DFT results

reaction H2* + Cl* → HCl* + H* on Ni/Si-terminated NiSi(010) (axes b < a < c) | rev-vdW-DF2 | H···H distance in the TS, breaking bond 1.16 Å | d(H–Cl) at the transition state for the incipient bond 1.44 Å | abs(ν_imag) at the TS, rigid slab 131 1/cm | net adsorbate charge at the transition state from Bader analysis -0.66 e | zero-point vibrational energy correction to the forward reaction barrier -0.05 eV